According to mBEEF, intermetallic NiCu6Zn (P4/mmm) has a density of states within about 0.4 eV of the Fermi level of 0.345 states/eV per atom.

According to SG4, Zr5Ge3N (P63/mcm) has a density of states within about 0.4 eV of the Fermi level of 0.467 states/eV per atom.